Within DFT-r2SCAN, InAl3Sb2As2 in Cm (+1.6% biaxial strain in the (010) plane) (remark: without LO-TO splitting) is found to have a highest zone-center phonon frequency of 341 cm⁻¹.